Calculated properties

r2SCAN run on Cu12Ga3Ge (Fmm2) finished: avg. distance from Ga to its 12 NNs = 2.584 Å